DFT results

Formula; Symmetry; Case; Functional; Result
Ba2SnO2Se2; I4/mmm; at 300 K; r²SCAN; "frequency ω at which the normalized cumulative κ_L of 100 nm grains reaches 50% 61 cm-1; frequency ω at which the normalized cumulative κ_L of 100 nm grains reaches 90% 147 cm-1"
TeO2; P-1, triclinic; n-type carriers; r²SCAN+SOC; "Seebeck coefficient α for a doping density of 1e+18/cm³ at 900 K -751 uV/K; Seebeck coefficient α for a doping density of 1e+19/cm³ at 900 K -553 uV/K; Seebeck coefficient α for a doping density of 1e+20/cm³ at 900 K -355 uV/K; Seebeck coefficient α for a doping density of 1e+21/cm³ at 900 K -159 uV/K"
C2H8B2F6LiNO; Cmcm; -; r²SCAN+rVV10; mean on-site interatomic force constant (IFC) for F 227 N/m
HgCd3S4; P-43m; at 300 K; r²SCAN+rVV10; "cutoff frequency for 50% of the phonon heat transport 48 cm-1; cutoff frequency for 90% of the phonon heat transport 115 cm-1"
Sr2PdH4; Pnma, orthorhombic; -; r²SCAN; "H a-axis RMS displacement at 298 K 0.198 Å; rms displacement of H along the b axis at 298 K 0.187 Å; u_rms,∥c(H, 298 K) 0.196 Å"
isokite (CaMg(PO4)F); -; absolute temperature 300 K; r²SCAN; "frequency ω at which the normalized cumulative κ_L of 100 nm grains reaches 50% 154 cm-1; frequency ω at which the normalized cumulative κ_L of 100 nm grains reaches 90% 464 cm-1"
La5Ru3Ga2; I213, cubic; -; r²SCAN; "Eliashberg coupling constant λ 0.77; share of the total EPC constant due to the three lowest-frequency phonon branches 10 %; T_c 3.5 K; superconducting critical temperature T_c (anisotropic calculation) 3.7 K; McMillan T_c 3.8 K; superconducting transition temperature from the Allen–Dynes formula 3.9 K"
Mn3PSe8; R-3m, rhombohedral; absolute temperature 300 K; r²SCAN+rVV10; "a-axis phonon thermal conductivity κ_ph 21 W/(m K); κ_L along b 21 W/(m K); phonon thermal conductivity parallel to c 2.1 W/(m K)"